Co2PdS4 (No. 227) was studied in r2SCAN meta-GGA, where its energy of formation equals -0.47 eV/atom.